Relaxed structures from a DFT study of the reaction Nb-O + H2 → Nb-H + H-O of one molecule with one Nb-O bond in amorphous Nb2O5

They can include metastable forms, forms that only their symmetry keeps from distorting, and reference structures, such as a clean host or a free molecule. Many lattices were held, and may come from another functional. Learned potentials proposed many of the starting structures, and made any amorphous part.

A cell of the film with the gas or its products, at a minimum along the reaction's path (2 H, 30 Nb and 75 O atoms), relaxed in r2SCAN+rVV10:
107
Lattice="11.7496 0.6329 -0.6674 0.645 11.8443 -0.1247 -0.666 -0.1258 11.2873" pbc="T T T"
O 10.534 11.868 -0.683
O 2.017 7.181 -0.127
Nb 10.289 3.885 0.097
O 1.949 1.383 0.346
Nb 5.274 5.555 0.363
O 11.518 6.923 0.4
O 3.163 9.448 0.361
Nb 6.386 11.949 0.408
O 4.573 1.538 0.479
Nb 11.468 10.778 0.572
O 11.16 2.28 0.691
O 3.798 4.24 0.797
O 8.884 5.009 0.765
O 8.016 10.587 0.926
Nb 8.549 8.73 1.195
O 4.285 6.789 1.378
O 10.51 9.303 1.369
O 6.485 4.862 1.5
Nb 3.499 2.639 1.641
O 7.211 7.544 1.649
Nb 2.961 8.138 1.592
O 5.375 10.876 1.587
O 11.034 4.455 1.915
O 1.21 11.01 2.004
O 10.327 11.97 1.985
O 6.743 0.981 2.141
O 1.76 3.047 2.249
Nb 11.648 7.422 2.183
Nb 0.949 1.064 2.284
Nb 8.089 5.836 2.33
O 9.559 7.208 2.296
O 1.259 8.177 2.418
Nb 8.663 11.658 2.594
O 2.943 0.683 2.694
O 3.873 9.093 2.959
O 1.339 5.598 3.072
O 4.47 2.927 3.232
Nb 4.412 10.875 3.25
O 8.366 9.762 3.27
H 11.244 6.138 3.568
O 8.844 4.824 3.7
O 6.713 6.268 3.768
O 0.508 1.766 3.9
Nb 0.576 3.901 3.868
O 11.692 8.375 4.243
O 5.945 10.745 4.242
O 8.575 12.016 4.5
H 11.458 7.481 4.586
O 2.92 10.913 4.637
O 2.403 3.86 4.822
O 11.252 4.211 4.824
Nb 4.095 3.221 5.103
Nb 7.648 9.981 5.094
O 5.208 4.752 5.447
Nb 9.508 4.241 5.471
Nb 6.212 6.345 5.516
O 7.087 8.35 5.501
O 3.56 1.39 5.59
O 8.789 2.553 5.6
O 4.635 7.423 5.735
O 5.975 2.26 5.752
O 9.513 9.948 5.943
Nb 11.221 9.323 6.013
O 8.101 5.767 6.097
Nb 7.38 1.27 6.152
O 0.525 10.188 6.166
O 10.528 7.425 6.261
Nb 2.424 10.588 6.345
O 7.124 11.252 6.495
O 2.832 8.818 6.732
O 4.276 11.027 7.133
O 3.681 3.258 7.197
O 10.056 4.745 7.197
O 1.541 0.423 7.535
Nb 3.371 1.241 7.472
Nb 9.392 6.585 7.474
Nb 4.127 7.594 7.588
O 5.875 6.486 7.694
O 3.225 5.9 7.797
O 7.94 1.377 7.929
O 8.191 7.971 7.923
O 4.983 0.933 8.334
O 5.536 8.884 8.3
Nb 6.013 10.774 8.327
O 0.27 8.614 8.395
Nb 3.009 4.252 8.735
O 11.171 1.945 8.801
O 10.738 7.015 8.877
O 7.712 10.988 8.993
O 2.414 2.216 9.051
O 8.202 5.741 9.124
Nb 7.004 7.07 9.222
O 2.998 8.143 9.184
O 1.737 10.761 9.538
O 1.412 4.735 9.616
Nb 1.05 0.893 9.769
Nb 7.942 0.9 9.799
O 4.361 4.372 9.917
Nb 1.495 8.948 9.91
O 5.255 10.934 10.089
O 8.564 2.668 10.267
O 10.949 4.557 10.38
O 5.558 6.582 10.47
Nb 0.098 5.652 10.741
O 7.828 8.182 10.694
O 6.47 1.049 10.832
O -0.141 9.184 11.121

A cell of the film after the reaction (2 H, 30 Nb and 75 O atoms), relaxed in r2SCAN+rVV10:
107
Lattice="11.7496 0.6329 -0.6674 0.645 11.8443 -0.1247 -0.666 -0.1258 11.2873" pbc="T T T"
O 10.506 11.901 -0.671
O 1.993 7.203 -0.135
Nb 10.269 3.913 0.097
O 1.806 1.219 0.295
O 3.114 9.489 0.331
Nb 5.303 5.571 0.386
O 11.492 6.938 0.385
Nb 6.344 11.96 0.422
O 4.5 1.536 0.512
Nb 11.441 10.78 0.551
O 11.102 2.307 0.73
O 8.88 5.039 0.765
O 3.874 4.26 0.895
O 7.98 10.588 0.928
Nb 8.54 8.739 1.194
O 4.302 6.852 1.323
O 10.49 9.31 1.337
O 6.503 4.873 1.535
O 7.212 7.543 1.642
Nb 2.942 8.167 1.551
O 5.353 10.886 1.609
Nb 3.572 2.666 1.756
O 11.061 4.529 1.897
O 1.172 11.01 2.026
O 10.296 11.961 1.992
O 6.712 0.988 2.146
Nb 0.939 1.057 2.214
O 1.786 3.04 2.172
Nb 11.641 7.38 2.214
O 9.559 7.213 2.324
Nb 8.096 5.844 2.356
O 1.248 8.171 2.406
Nb 8.632 11.659 2.597
O 2.936 0.703 2.713
O 3.832 9.118 2.943
O 1.347 5.592 3.049
O 4.561 2.922 3.313
O 8.345 9.76 3.269
Nb 4.384 10.886 3.274
H 11.308 6.179 3.641
O 8.852 4.805 3.703
O 0.538 1.806 3.844
O 6.724 6.277 3.784
Nb 0.593 3.881 3.868
O 11.742 8.645 4.049
O 5.923 10.738 4.261
H 0.597 8.707 4.396
O 8.552 12.009 4.506
O 2.905 10.901 4.671
O 2.428 3.877 4.806
O 11.262 4.169 4.806
Nb 7.63 9.984 5.098
Nb 4.104 3.234 5.175
Nb 9.525 4.222 5.467
O 5.231 4.752 5.489
Nb 6.216 6.356 5.534
O 7.074 8.353 5.514
O 3.57 1.392 5.616
O 8.796 2.539 5.613
O 5.983 2.262 5.796
O 4.624 7.4 5.754
O 9.511 9.921 5.926
Nb 11.188 9.222 5.98
O 8.117 5.757 6.097
O 10.536 7.388 6.138
Nb 7.384 1.263 6.172
O 0.551 10.131 6.198
Nb 2.403 10.583 6.388
O 7.127 11.242 6.515
O 2.866 8.813 6.766
O 3.675 3.261 7.228
O 10.084 4.742 7.182
O 4.267 11.033 7.185
Nb 9.408 6.581 7.438
O 1.527 0.449 7.507
Nb 3.372 1.238 7.497
Nb 4.135 7.584 7.62
O 5.907 6.494 7.691
O 7.938 1.374 7.948
O 3.255 5.882 7.856
O 8.229 7.973 7.901
O 5.553 8.875 8.328
O 4.991 0.94 8.352
O 0.257 8.543 8.36
Nb 6.005 10.772 8.351
O 11.118 1.936 8.717
Nb 3.007 4.236 8.798
O 10.768 7.002 8.817
O 7.696 10.998 9.027
O 2.395 2.2 9.069
O 8.245 5.749 9.095
Nb 7.037 7.074 9.217
O 3.005 8.125 9.21
O 1.699 10.719 9.411
Nb 0.986 0.859 9.712
O 1.443 4.728 9.706
Nb 7.904 0.927 9.821
Nb 1.467 8.928 9.866
O 4.366 4.345 9.973
O 5.223 10.942 10.105
O 8.532 2.693 10.277
O 10.927 4.556 10.357
O 11.586 9.849 10.42
O 5.609 6.55 10.451
O 7.832 8.193 10.688
O 6.423 1.073 10.848
Nb 0.067 5.666 10.761

A cell of the film after the reaction (2 H, 30 Nb and 75 O atoms), relaxed in r2SCAN+rVV10:
107
Lattice="11.51 -0.0138 0.5725 -0.0095 10.7479 0.6406 0.5719 0.6494 11.3502" pbc="T T T"
Nb 3.115 1.706 0.365
O 9.871 1.616 0.6
O 5.48 5.466 0.69
Nb 2.367 6.697 0.695
O 5.09 1.544 0.983
Nb 5.637 3.295 1.015
Nb 10.079 7.234 1.066
O 7.921 0.272 1.326
O 3.959 7.732 1.339
O 9.741 9.26 1.329
O 7.429 2.939 1.526
O 0.77 7.142 1.62
H 7.028 7.287 1.56
O 2.019 1.533 1.839
O 3.047 5.595 2.002
Nb 8.939 1.918 2.198
O 6.421 7.639 2.249
Nb 6.637 9.713 2.513
H 6.445 5.573 2.644
Nb 4.879 6.227 2.642
O 4.96 4.055 2.729
O 0.875 9.529 2.923
O 10.793 1.059 2.982
O 9.476 3.565 2.974
O 9.983 7.299 3.048
Nb 0.869 0.63 3.129
Nb 0.196 7.9 3.357
O 5.377 10.261 3.626
O 5.657 1.88 3.716
O 8.126 5.874 3.817
O 7.968 9.032 3.79
O 2.898 0.352 3.937
O 8.372 1.137 3.864
O 4.335 7.741 3.902
O 0.79 2.078 4.428
O 1.345 6.961 4.458
Nb 4.528 0.56 4.589
Nb 5.449 3.558 4.634
Nb 9.077 4.376 4.61
O 5.13 5.582 4.611
Nb 8.495 7.501 4.678
O 10.872 4.758 4.843
O 7.323 3.414 4.971
O 3.963 2.49 5.307
O 10.232 8.207 5.294
O 0.409 10.204 5.364
O 1.676 4.406 5.534
Nb 4.896 7.37 5.613
Nb 8.215 1.15 5.749
O 6.785 7.554 5.652
O 9.649 2.796 5.83
O 4.586 9.323 5.938
Nb 11.575 3.3 6.136
O 8.885 5.988 6.195
Nb 1.353 6.107 6.271
O 6.604 10.865 6.288
O 3.298 6.588 6.586
O 4.45 0.638 6.701
O 5.4 3.885 6.687
O 0.358 7.65 6.72
O 9.397 10.625 6.937
Nb 10.91 9.305 7.189
O 7.578 1.962 7.415
Nb 4.392 2.515 7.408
O 11.12 5.109 7.367
Nb 5.552 9.709 7.703
O 11.765 2.407 7.805
O 5.115 7.808 7.815
O 2.748 3.154 7.906
Nb 9.423 5.882 8.012
O 9.415 8.027 8.113
O 1.712 5.83 8.271
O 8.617 4.25 8.408
O 7.286 9.539 8.388
O 2.366 0.607 8.531
O 2.548 8.502 8.537
Nb 3.416 6.745 8.718
O 11.699 9.883 8.723
Nb 1.266 2.199 8.87
O 5.459 2.355 8.988
O 4.806 5.479 8.968
Nb 7.388 2.87 9.058
O 7.767 6.553 9.2
O 4.911 10.06 9.426
O 10.542 6.258 9.609
Nb 1.584 9.689 9.586
Nb 8.319 8.59 9.665
O 8.395 1.847 10.129
O 11.613 0.732 10.187
O 11.774 3.755 10.19
Nb 6.109 6.327 10.172
O 9.14 10.125 10.303
O 2.348 2.533 10.42
O 6.774 4.333 10.423
O 4.347 7.474 10.363
Nb 11.958 5.535 10.505
O 2.279 6.264 10.532
O 6.623 8.247 10.552
Nb 9.881 0.625 11.04
O 11.78 8.454 11.029
O 2.701 9.225 11.118
Nb 4.89 9.705 11.276
O 4.298 4.106 11.59
O 9.041 7.756 11.574
O 4.068 11.279 11.768
O 6.48 10.333 12.078
O 11.245 6.016 12.182
